Simulation summary

Crystal, Space group, Case, Functional, Remark, Result, measured
Ga3SeS2, C2/m, -, PBE+D3(BJ), -, volume 22.8 Å³/atom, -
monoclinic Cu2GeS3, -, "(010) slab, 16.7 Å thick film", PBEsol, -, EA 4.66 eV, -
TaLi2SbN4, C2/m, "(010) slab, 7.7 Å thick film", LDA, -, E_surf 2.19 J/m2, -
W2Ta2GeSi7, Imm2, "neutral silicon monovacancy (site 3 of 7), 24-atom supercell, referenced to the pure elements", PBE, -, defect formation energy 2.52 eV, -
BiSnCuAu, P3m1, -, PBE, -, volume 23.0 Å³/atom, -
Ag, R-3m, "(0001) surface, 7.0 Å film", revPBE, doubtful: it includes the strain energy of another functional's geometry, E_surf 0.62 J/m2, Ag (Fm-3m): mean surface energy 1.14 J/m² (crystal-vapor)
NbTiSi4, F222, "zinc substitutional on silicon (14-fold site), doped with 25% zinc", LDA, -, DOS near E_F (about ±0.4 eV) 0.553 states/eV per atom, -
Cu3TeS3Cl, R3m, -, rSCAN, doubtful: it includes the strain energy of another functional's geometry, formation energy -0.33 eV atom⁻¹, -
Nb2TaCN2, Immm, "(010) slab, 6.6 Å thick film", LDA, -, work function Φ 3.65 eV, -
GaAl3As4, R3m, "(11-20) surface, 8.0 Å film", MACE-MPA-0 (machine-learned potential), -, E_surf 0.63 J/m2, -
ScInGa2O6, R3, -, SevenNet-0 (machine-learned potential), -, formation energy -2.19 eV atom⁻¹, -
IrCo2, C2/c, "(001) surface, 8.3 Å film", PBE, -, average nearest-neighbor distance ⟨d_NN⟩ 2.514 angstrom; geometric slab thickness excluding atomic radii 6.232 angstrom; minimum interatomic distance 2.498 angstrom, -
Ga2InAlSb4, P-42m, -, PBEsol, -, volume 30.2 Å³/atom, -
AuZnGa, P-62m, -, PBEsol, -, lowest q = 0 optical phonon frequency ν_opt (minus sign if imaginary) 25.78 cm^-1, -
LiSiNO, Pca2_1, "neutral nitrogen monovacancy, 32-atom supercell", PBE0@PBE, doubtful, calculated widest band gap in the vicinity of the Fermi level 2.344 eV, -
Ge3Si3SeN7, R3, far pair, PBE, doubtful: it includes the strain energy of another functional's geometry, pair interaction energy E_int (negative values indicate attraction) 0.044 eV, -